According to r²SCAN+U+rVV10, Cl5 H11 N3 V1 [#62] has a mean atoms-in-molecules (AIM) charge on V of 1.80 e, a mean atoms-in-molecules (AIM) charge on N of -1.17 e, a mean atoms-in-molecules (AIM) charge on H of 0.47 e and a mean atoms-in-molecules (AIM) charge on Cl of -0.70 e.
According to r2SCAN, Hf4 Ni2 P1 Sb1 [#6] has a mean atoms-in-molecules (AIM) charge on Hf of 1.48 e, a mean atoms-in-molecules (AIM) charge on Ni of -1.45 e, a mean atoms-in-molecules (AIM) charge on Sb of -1.34 e and a mean atoms-in-molecules (AIM) charge on P of -1.69 e.
According to r2SCAN, YPt2Zn4 [P42/mnm] has a mean atoms-in-molecules (AIM) charge on Y of 1.85 e, a mean atoms-in-molecules (AIM) charge on Pt of -1.48 e and a mean atoms-in-molecules (AIM) charge on Zn of 0.28 e.
According to r2SCAN, N1 Zr1 [#194] has a mean atoms-in-molecules (AIM) charge on Zr of 1.89 e and a mean atoms-in-molecules (AIM) charge on N of -1.89 e.
At the r2SCAN level, Hf3 Ir5 [#65] shows a mean atoms-in-molecules (AIM) charge on Hf of 1.83 e and a mean atoms-in-molecules (AIM) charge on Ir of -1.10 e.
At the r2SCAN level, Bi5 Mo1 Zr10 [#97] shows a mean atoms-in-molecules (AIM) charge on Zr of 0.93 e, a mean atoms-in-molecules (AIM) charge on Mo of -1.57 e and a mean atoms-in-molecules (AIM) charge on Bi of -1.55 e.
At the r2SCAN level, Cr2 Pu5 S12 [#12] shows a mean atoms-in-molecules (AIM) charge on Cr of 1.42 e, a mean atoms-in-molecules (AIM) charge on Pu of 1.95 e and a mean atoms-in-molecules (AIM) charge on S of -1.05 e.
At the r2SCAN level, Au1 C1 La2 Ru1 [#123] shows a mean atoms-in-molecules (AIM) charge on La of 1.59 e, a mean atoms-in-molecules (AIM) charge on Ru of -0.42 e, a mean atoms-in-molecules (AIM) charge on Au of -1.30 e and a mean atoms-in-molecules (AIM) charge on C of -1.45 e.
According to r2SCAN, YBe13 [Fm-3c] has a mean atoms-in-molecules (AIM) charge on Y of 1.62 e and a mean atoms-in-molecules (AIM) charge on Be of -0.12 e.
At the r2SCAN level, Al1 Fe5 Mn2 [#139] shows a mean atoms-in-molecules (AIM) charge on Mn of 0.17 e, a mean atoms-in-molecules (AIM) charge on Fe of -0.34 e and a mean atoms-in-molecules (AIM) charge on Al of 1.37 e.
According to r²SCAN+U+rVV10, ZnMn3O10 [P-1] has a mean atoms-in-molecules (AIM) charge on Zn of 1.36 e, a mean atoms-in-molecules (AIM) charge on Mn of 2.00 e and a mean atoms-in-molecules (AIM) charge on O of -0.74 e.
At the r2SCAN level, Fe1 Si2 Ti6 [#189] shows a mean atoms-in-molecules (AIM) charge on Ti of 1.03 e, a mean atoms-in-molecules (AIM) charge on Fe of -2.26 e and a mean atoms-in-molecules (AIM) charge on Si of -1.95 e.